With optB88-vdW//rev-vdW-DF2, we obtain for the dissociation step *COH → *OH + *C on the (100) facet of CoSi terminated by both Co and Si (remark: the same calculation in rev-vdW-DF2 missed its lab check) a transition-state energy relative to the adsorbed reactant of 0.94 eV.
With rev-vdW-DF2, we obtain for gaseous Al2(C4H11N2)2(Me)4 (C4H11N2 has SMILES CC(C)(C)N[NH-]) (from the crystal with space group Pca21, 4 formula units per primitive cell, hypothetical packing copied from the Ga analogue, an ordered model of a disordered crystal) a dipole moment μ of 0.00 D, an Al-C bond length (avg.) of 1.972 angstrom and an Al-N bond length (avg.) of 1.981 angstrom.
With HSE06, we obtain for arsenic incorporated on the silicon sublattice neighboring an oxygen interstitial (As_Si–O_i) in low quartz (SiO2) (defect charge 0, electron spin 1/2, point symmetry ~C1) a sum of As atomic spin populations of -0.02 electrons, a sum of O atomic spin populations of 1.02 electrons and a sum of Si atomic spin populations of 0.00 electrons.
Calculations on NH3 on GaN(0001) covered by Cl at three-quarters of a monolayer, counted per top Ga atom (associative (non-dissociative) adsorption at 0.95 nm⁻²) with RPBE-D3//r2SCAN+rVV10 (remark: not checked against measurements; distant slab atoms move, so it may depend on the cell's size; the slab has an unscreened polarization field; at best metastable, as a reacted form is lower in r2SCAN+rVV10) yield a ΔE_ads (negative means binding) of -1.13 eV.
With r2SCAN, we obtain for Gd,Ce-codoped t-ZrO2 (P42/nmc) with 6.25% Gd and 3.12% Ce on the cation sublattice and 1.56% of O sites vacant for charge compensation (σ = 0, single SQS configuration, Zr29Gd2CeO63) (remark: not checked against measurements) a pseudocubic short-axis length of 5.129 angstrom, an intermediate edge length of the pseudocubic cell of 5.139 angstrom and a largest pseudocubic lattice parameter of 5.213 angstrom.
With r2SCAN-D4//PBE0-D3(BJ), we obtain for the gas-phase reaction HfH4 + NH3 → HfH3(NH2) + H2 (remark: not checked against measurements) an enthalpy change of the reaction at 298 K of -143.2 kJ mol⁻¹.
With HISS, we obtain for a Si dangling bond (backed by three Si) with added Cl near the interface of Al2O3 on Si(001) (0.9 Å into the Si from interface 1, the upper (001) face of Si against Al2O3) (remark: one site in one model; one charge is only metastable; a lower structure may be missing; the passivant also bonds to other atoms; the same calculation in HSE06 missed its lab check) a 0/-1 trap level above the silicon valence band edge of 1.89 eV.
Calculations on Si-Si bond oxidation by H2O2 in water (silicon cluster model SiH2(OH)-SiH2F) (1 M etchant, +3 explicit H2O, multi-step oxidation) with r2SCAN-D4/SMD//B3LYP-D4 (remark: this method missed its lab check; the change with temperature is unreliable) yield a decadic logarithm of the Eyring–Polanyi rate per bond in s⁻¹ at 80 °C with etchant at 1 mol dm⁻³ of 7.7.
With binary-encounter-Bethe (BEB) theory on Hartree-Fock orbitals with an ωB97M-V threshold, we obtain for gaseous Ir(cod) (name: (1,5-cyclooctadiene)iridium) (remark: not checked against measurements; Hartree-Fock's electronic state may differ from DFT's) a total electron-impact ionization cross section Q_ion(8 eV) of 0.434 Å², a total electron-impact ionization cross section Q_ion(10 eV) of 1.14 Å², a total electron-impact ionization cross section Q_ion(12 eV) of 2.64 Å², a total electron-impact ionization cross section Q_ion(15 eV) of 5.65 Å², a total electron-impact ionization cross section Q_ion(20 eV) of 11.2 Å² and a total electron-impact ionization cross section Q_ion(30 eV) of 19.2 Å².
With ωB97X-D3(BJ), we obtain for gaseous Si(NH2)(OMe)2 (name: amidodimethoxosilicon) an interatomic distance d(Si-N) of 1.721 angstrom, a central atom–ligand distance d(Si–O) of 1.651 angstrom, a smallest nitrogen–silicon–oxygen angle of 103 degrees, a widest N–Si–O angle of 110 degrees and an O–Si–O angle of 112 degrees.
With r2SCAN+rVV10, we obtain for the reaction Al* + 3 F* + 3 CH3SH(g) → Al(SCH3)3(g) + 3 HF(g) at the added Al atom (originally bonded to 5 F) on α-AlF3(01-12) with a single AlF3 ad-unit (A = 1.92 nm² per surface cell) (remark: this method missed its lab check on which materials etch) an overall energy of reaction per atom etched of 5.78 eV.
Calculations on ZnO (P63mc) with Hf on 6.25% of the Zn sites (2.6×10²¹ cm⁻³) (periodic array of neutral dopants, at the undoped r2SCAN lattice, no spin-orbit coupling) with r2SCAN (remark: the same calculation in HSE06 missed its lab check) yield a rigid-band blue shift of the absorption edge of the undoped host at the same electron density of 2.746 eV, an optical effective mass for the same electron doping modeled by a rigid Fermi-level shift in the undoped host of 0.706 m0 and an unscreened plasma energy of the undoped host in the rigid-band approximation at the same electron concentration of 3.22 eV.
Calculations on the gas-phase dissociative electron attachment e⁻ + Zr(vinyl)(OMe)3 → Zr(OMe)3 + C2H3⁻ with B2GP-PLYP-D3(BJ)//ωB97X-D3(BJ) (remark: not checked against measurements) yield a 0 K thermochemical limit for the reaction of 2.87 eV.
Calculations on SnCl4 adsorbed on H-terminated Si(110) (one H per top-layer Si atom) (slab cell with a surface area of 1.25 nm²) with transition-state theory on HSE06-D3(BJ)//r2SCAN+rVV10 (remark: not checked against measurements) yield a common logarithm of k_des in s⁻¹ for the molecularly adsorbed species leaving intact at 150 °C of 11.5, a common logarithm of k_des in s⁻¹ for the molecularly adsorbed species leaving intact at 250 °C of 12.4 and a common logarithm of k_des in s⁻¹ for the molecularly adsorbed species leaving intact at 350 °C of 12.9.
Calculations on the initial uptake of Mo(C6H6)2 after the inhibitor bis(dimethylamino)dimethylsilane (100 Pa; a full layer wherever it stays) on clean Mo(110) vs. amorphous SiO2 with 4.1 OH/nm² (precursor partial pressure 10 Pa) with transition-state theory on optB88-vdW//r2SCAN+rVV10 (no better than guessing on published processes) (remark: r2SCAN+rVV10 missed its lab check on sticking probabilities; first steps on ideal surfaces, not a film's selectivity; one patch of a glass that a learned potential made; the slab has a lower form; this approach missed its lab check on selectivity; uptake on Mo(110) may be too high; uptake on SiO2 is rough) yield a log10 of the uptake rate ratio of Mo(110) to SiO2 at 250 °C of 3.7 and a log10 of the uptake rate ratio of Mo(110) to SiO2 at 350 °C of 2.5.
Calculations on an O atom (bonded to 1 In and 2 Ga; 3.21 Å from the defect) at interstitial H (charge -1; as H on metal; nearest metals In at 1.9 Å, Zn at 1.9 Å, Zn at 2.5 Å, In at 3.2 Å and In at 3.3 Å) in amorphous InGaZnO4 (cooled at 3 K/ps) with r2SCAN (remark: such values missed their lab check; a learned potential made the glass; usually not the lowest form at this charge; includes a lasting rearrangement of the glass) yield a ¹⁷O C_Q of 2.16 MHz and a quadrupolar asymmetry parameter ηQ of 0.10.
Calculations on the reaction O-[C2H6ClSi]* + MoO2Cl2 → O-MoOCl2(O[C2H6ClSi])* at a full inhibitor layer of dichlorodimethylsilane (bound by SiMe2Cl2 + H* → SiC2H6Cl* + HCl; 3.6 per nm²), less one molecule per cell, on OH-terminated amorphous Al2O3 (7.2 OH nm⁻²) (slab cell with a surface area of 1.11 nm²) with r2SCAN+rVV10 (remark: one patch of a glass that a learned potential made; the slab has a lower form) yield a shorter active Si-O distance in the transition state of 1.73 angstrom, a larger reactive Si-O separation at the transition state of 2.14 angstrom and a reacting Mo···O separation at the transition state of 1.96 angstrom.
Calculations on the reaction O-H* + Hf(MeCp)2Me2 → O-Hf(MeCp)2Me* + CH4 (Hf(MeCp)2Me2 = dimethylbis(methylcyclopentadienyl)hafnium) at a full inhibitor layer of (dimethylamino)trimethylsilane (bound by SiMe3(NMe2) + H* → SiC3H9* + C2H7N; 2.5 per nm²) on OH-terminated amorphous HfO2 (6.7 OH nm⁻²) (supercell area 1.19 nm², p_gas = 10 Pa) with transition-state theory on optB88-vdW//r2SCAN+rVV10 (remark: not checked against measurements; a surface atom is drawn up, over an unknown barrier; an unconfirmed saddle; one patch of a glass that a learned potential made; with estimated vibrations) yield an Arrhenius activation energy of the reaction from the adsorbed state at 250 °C of 2.18 eV, a log10(k/s⁻¹) from the adsorbed state at 250 °C of -9.7, a log kb (base 10, backward reaction, s⁻¹) at 250 °C of -16.2 and a log10 of the reactive uptake coefficient at 250 °C of -19.4.
Calculations on the reaction Mo(CO)6 → MoC6O6(NH2)* (in which the surface's Si-N bond parts, with what it took from the surface in brackets) at a full inhibitor layer of hexafluoroacetylacetone (enol) (bound by Hhfac + NH2* → C5HO2F6* + NH3; 1.7 per nm²), less one molecule per cell, on amorphous Si3N4 with 4.3 NH2 and 4.3 NH per nm² (1.16 nm² cell) with HSE06-D3(BJ)//r2SCAN+rVV10 (remark: not checked against measurements; its edge-sharing tetrahedra may be unusually reactive; one patch of a glass that a learned potential made; the slab has a lower form) yield a ΔETS (vs. separated reactants) of 0.70 eV, a ΔE‡ (from the adsorbed state) of 1.43 eV, a change in transition-state energy due to the inhibitor (inhibited − uninhibited, most favorable site on each) of -0.18 eV and a ΔE, separated reactants → adsorbed products of -0.68 eV.
Calculations on the gas-phase reaction HfCp2Cl2 + cyclo[NHSiH2NHSiH2] → Hf(NHSiH2NHSiH2(cyclo[CHCHCHCHCH]))CpCl2 (second reactant: a molecular model of a silazane ring of two Si; surface modeled: silicon nitride) with ωB97M-V//ωB97X-D3(BJ) (remark: not checked against measurements; the new group bends back onto the metal, which a surface may not allow; a structure keeps a stray imaginary mode) yield a ΔH of reaction at 298 K of -6.4 kJ mol⁻¹, a molar Gibbs energy change on reaction at 100 °C and a pressure of 1 bar of 57.8 kJ mol⁻¹, a molar Gibbs energy change on reaction at 200 °C and a pressure of 1 bar of 76.3 kJ mol⁻¹, a molar Gibbs energy change on reaction at 300 °C and a pressure of 1 bar of 94.8 kJ mol⁻¹ and a molar Gibbs energy change on reaction at 400 °C and a pressure of 1 bar of 113.4 kJ mol⁻¹.
With r2SCAN+rVV10, we obtain for dichlorobis(cyclopentadienyl)hafnium adsorbed on bare TiSi2(001) in the C54 phase (slab cell with a surface area of 1.57 nm²) (remark: the adsorbed molecule has a nearly broken bond; the slab has a lower form) a shortest distance from the molecule's Hf to the surface's Si of 2.61 angstrom, a shortest distance from the molecule's Cl to the surface's Ti of 2.38 angstrom, a shortest distance from the molecule's C to the surface's Ti of 2.36 angstrom, a maximum fractional increase in the molecule's Hf-C bond length upon adsorption of 79 % and a Q_Bader(adsorbate) of -0.62 e.
Calculations on a Cl atom (bonded to Si, and to Ti of the surface; one of 4 alike) of intact adsorbed SiCl4 on bare TiN(100) surface (surface coverage 0.86 nm⁻²) with r2SCAN ΔSCF on r2SCAN+rVV10 geometries (remark: its lab check passed, but had no case like this; at best metastable, as a reacted form is lower) yield a Cl 2p3/2 core-level binding energy relative to EF (calibrated against one experimental peak) of 199.65 eV.
Calculations on the reaction Hf(NEtMe)4 → C12H31HfN4* + H* (by C-H scission; Hf(NEtMe)4 = tetrakis(ethylmethylamido)hafnium) at a full inhibitor layer of 3-hexyne (bound by hexyne → C6H9* + ½ H2; 2.7 per nm²), less one molecule per cell, on bare Cu(111) (1.48 nm² cell) with r2SCAN+rVV10 (remark: the inhibitors move aside, over an unknown barrier) yield a Bader partial charge on the reacting Cu atom in the transition-state structure of 0.04 e, a Bader partial charge on the reacting C atom in the transition-state structure of 0.49 e and a Bader partial charge on the reacting H atom in the transition-state structure of -0.27 e.
With B2GP-PLYP-D3(BJ)//ωB97X-D3(BJ), we obtain for the gas-phase dissociative ionization e⁻ + Te(OH)(OiPr) → Te(OiPr)⁺ + OH + 2 e⁻ (remark: not checked against measurements) a 0 K thermochemical limit for the reaction of 10.77 eV.
Calculations on Ti on Li's site in ferroelectric LiTaO3 (space group R3c) with DD-RSH-CAM yield a shortest Ti–O separation, defect charge 0 of 2.10 angstrom, a Ti dopant offset from the lattice site at q = 0 of 0.28 angstrom, a shortest Ti–O separation, defect charge -1 of 2.09 angstrom and a Ti dopant offset from the lattice site at q = -1 of 0.33 angstrom.
Calculations on the aqueous conversion of [In(CH3N5)(OH)2(H2O)3]⁺ (distorted octahedral, singlet, ligand bound by 1 ring N, protonated at ring N) to [In(CH2N5)(OH)(H2O)5]⁺ (pentagonal bipyramidal, singlet, ligand bound by 1 ring N) (balanced by liquid water; ligand, in any protonation state: 5-aminotetrazolate) with LC-ωPBE-D3(BJ)/SMD//B3LYP-D4 with no outer waters (remark: not checked against measurements) yield a standard free energy change ΔG° at 25 °C of 23.2 kJ mol⁻¹.
Calculations on a free-standing (011) film of 8 cation layers cut from polar orthorhombic (Pca21) Hf0.5Zr0.5O2 (polar axis c, Hf and Zr in alternate planes, 1×2 cell, with 1 × (F⁻ added on the positive face and O replaced by F on the negative face) per 75 Å² cell) with r2SCAN+rVV10 (remark: not checked against measurements; the k-mesh can miss a band edge) yield an electron affinity from the bulk CBM at the positive polar surface of 2.71 eV and an E_vac − E_CBM(bulk) at the negative polar face of 2.92 eV.
With PBEsol, we obtain for Be-doped tetragonal (P42/nmc) ZrO2 with Be on 3.12% of cation sites and compensating vacancies on 1.56% of O sites (in-plane cell vectors of the polar phase's (001) plane scaled by -2% biaxial strain, own orientation of lowest energy, one special quasi-random Zr31BeO63 cell) (remark: not checked against measurements) a pseudocubic short-axis length of 4.967 angstrom, an intermediate edge length of the pseudocubic cell of 5.098 angstrom and a largest pseudocubic lattice parameter of 5.148 angstrom.
With PBE0-D3(BJ)//ωB97X-D3(BJ), we obtain for the gas-phase dipolar dissociation e⁻ + Pt(CO)2(NH3) → Pt(CO)2⁻ + NH3⁺ + e⁻ (remark: not checked against measurements) a 0 K thermochemical limit for the reaction of 9.47 eV.
Calculations on perovskite SrTiO3 with 1 Zr for Ti in 4 formula units ((110) film at +2% biaxial strain, space group P1, pseudocubic axes a ≤ b) with PBEsol on r2SCAN+rVV10 geometries (remark: not checked against measurements; for one orientation of the dopants) yield a ⟨Z*aa⟩ of Ti of 6.39 e, a mean Ti BEC along b of 6.44 e, an average dynamical effective charge of titanium in the c direction of 5.90 e, a ⟨Z*aa⟩ of O of -2.98 e, a mean O BEC along b of -2.99 e and an average dynamical effective charge of oxygen in the c direction of -2.88 e.
With transition-state theory with Eckart tunneling on r2SCAN-D4//ωB97X-D3(BJ), we obtain for the gas-phase reaction MoO2Br2 + C6H5OH → MoO2(OC6H5)Br + HBr (second reactant: a molecular model of a phenolic hydroxyl; surface modeled: an oxidised carbon mask, or a resist) (remark: not checked against measurements) a decadic logarithm of the reaction rate constant in cm³ per molecule per second at 100 °C in the high-pressure limit of -20.8, a decadic logarithm of the reaction rate constant in cm³ per molecule per second at 200 °C in the high-pressure limit of -19.7, a decadic logarithm of the reaction rate constant in cm³ per molecule per second at 300 °C in the high-pressure limit of -19.0 and a decadic logarithm of the reaction rate constant in cm³ per molecule per second at 400 °C in the high-pressure limit of -18.4.
With r2SCAN, we obtain for L12 NbRu3 (space group Pm-3m) a lattice parameter a of 3.872 angstrom.